DFT results

Q: What does r2SCAN meta-GGA give for Mn substituting for Fe (next to 4 Fe and 8 Ni) in Fe5Ni4 [I4/mmm] (1 in 15)?
A: The electronic density of states near the Fermi level (within about 0.4 eV) is 0.720 states/eV per atom, the spin polarization near EF is -62.51 %, the net spin magnetisation per cell is 52.55 Bohr magnetons and the maximum atom-resolved spin moment is 3.545 Bohr magnetons.

Q: What does DFT (PBEsol) give for a C dopant on an O site (CO) (next to 1 Nb) in potassium niobate [P4mm, tetragonal] (1 in every 18 substituted)?
A: The net spin magnetisation per cell is 2 Bohr magnetons and the maximum atom-resolved spin moment is 1.041 Bohr magnetons.

Q: What does DFT (PBEsol) give for a neutral Rh-on-Si antisite (RhSi) in niobium rhodium silicide NbRh₅Si [P4/mmm, tetragonal] (28-atom supercell, referenced to the pure elements)?
A: The ΔEf is 5.1 eV.

Q: What does DFT-LDA give for the (001) surface of TiCoGa2 [Cmcm] (6.2 Å film)?
A: The electronic density of states near the Fermi level (within about 0.2 eV) is 0.765 states/eV per atom.

Q: What does v2-sregTM give for a Pb dopant on a Mg site (PbMg) in magnesium platinum silicide Mg₂Pt₃Si [R3̄m, rhombohedral] (1 in every 8 substituted)?
A: The electronic density of states near the Fermi level (within about 0.4 eV) is 0.329 states/eV per atom.

Q: What does r2SCAN meta-GGA give for a (112̄0)-oriented surface of 15R-zinc sulfide (5.7-Å-thick slab)?
A: The theoretical smallest valence-to-conduction band gap at the same k-point is 3.162 eV.
Experimentally, bulk ZnS (zincblende, F-43m) has a band gap of 3.54 eV (300 K, direct).

Task: estimate the TM result for an O dopant on a N site (ON) (site 2 of 2) in Hf₈Al₂C₃N₃ [P3̄m1, trigonal] (1 in every 9 substituted).
Answer: electronic density of states near the Fermi level (within about 0.4 eV) 0.276 states/eV per atom

Task: estimate the DFT-LDA result for intermetallic Co₂PdNi [P6̄m2, hexagonal].
Answer: total magnetic moment per atom 1.1 μB per atom

Q: What does DFT (PBEsol) give for a slab cut parallel to the (110) plane of intermetallic Sr₂MgZn (ca. 8 Å thick, outermost magnesium exchanged for indium) (remark: doubtful)?
A: The electronic density of states near the Fermi level (within about 0.2 eV) is 1.033 states/eV per atom.

Task: estimate the DFT-LDA result for SnSi2Ge3 [Cmc21] (remark: doubtful: it includes the strain energy of another functional's geometry).
Answer: formation energy from the elements 0.1 eV per atom

Task: estimate the DFT (PBEsol) result for a (101̄0)-oriented surface of scandium zinc gallium germanide Sc₃ZnGa₃Ge₂ [P6̄2m, hexagonal] (5.9-Å-thick slab) (remark: doubtful).
Answer: work function φ 3.5 eV

Task: estimate the r2SCAN+rVV10 result for a (101̄0)-oriented surface of lithium thallium titanium chloride LiTl₂TiCl₆ [R3̄, rhombohedral] (4.0-Å-thick slab) (remark: doubtful: it includes the strain energy of another functional's geometry).
Answer: surface energy γ 0.2 J m-2

Q: What does r2SCAN meta-GGA give for a (001)-oriented surface of cesium thallium niobium telluride CsTl₂NbTe₄ [I4̄2m, tetragonal] (13.5-Å-thick slab)?
A: The theoretical smallest valence-to-conduction band gap at the same k-point is 1.913 eV.

Task: estimate the PBEsol+DMFT result for a Re dopant on a Nb site (ReNb) in AlB2-type niobium diboride [P6/mmm, hexagonal] (1 in every 8 substituted).
Answer: largest lasting magnetic moment of any d shell in the paramagnetic regime 0.112 Bohr magnetons and maximum instantaneous local moment of a d shell 1.678 Bohr magnetons

Q: What does r2SCAN+D3(BJ) give for a Ca dopant on a Sr site (CaSr) in strontium palladium antimonide SrPdSb [I4₁md, tetragonal] (1 in every 10 substituted)?
A: The ΔE_sub is 0.2 eV.

Q: What does MACE-MPA-0 (machine-learned potential) give for a neutral O interstitial (Oᵢ) in sodium barium niobium oxide NaBaNb₂O₆ [Cmmm, orthorhombic] (30-atom supercell, referenced to the pure elements)?
A: The ΔEf is -1.6 eV.

Task: estimate the MS1 result for a Cd dopant on a Na site (CdNa) in sodium silver phosphide Na₂AgP [Cmcm, orthorhombic] (1 in every 16 substituted).
Answer: theoretical energy gap between occupied and unoccupied states 0.000 eV

Task: estimate the PET-OMAD-S (machine-learned potential) result for MoWPt2 [C2/m].
Answer: polycrystalline shear wave velocity 2.783 km/s and ΘD (elastic) 375.3 K

Task: estimate the HSEsol result for a (112̄0)-oriented surface of rubidium lanthanum selenide RbLaSe₂ [R3̄m, rhombohedral] (4.4-Å-thick slab).
Answer: theoretical E_gap 3.5 eV

Task: estimate the TM result for Sn substituting for Mg in MgRhSb [F-43m] (1 in 8).
Answer: ΔE_sub -0.1 eV

Q: What does r2SCAN meta-GGA give for a (001)-oriented surface of FeB-type zirconium monogermanide (13.4-Å-thick slab)?
A: The electronic density of states near the Fermi level (within about 0.2 eV) is 0.477 states/eV per atom.

Task: estimate the mBEEF result for a neutral Br-site vacancy (VBr) in PdSe₆Br₂ [P1̄, triclinic] (supercell of 27 atoms).
Answer: net spin magnetisation per cell 0.999 Bohr magnetons and maximum atom-resolved spin moment 0.517 Bohr magnetons

Task: estimate the DFT (PBEsol) result for a neutral Ga-on-N antisite (GaN) in scandium gallium nitride Sc₇Ga₃N₂ [Cmmm, orthorhombic] (supercell of 24 atoms).
Answer: electronic density of states near the Fermi level (within about 0.4 eV) 0.627 states/eV per atom

Task: estimate the HSE06 hybrid DFT result for Mg3Sn5O8 [P4mm] (remark: doubtful: it includes the strain energy of another functional's geometry).
Answer: formation energy from the elements -1.6 eV per atom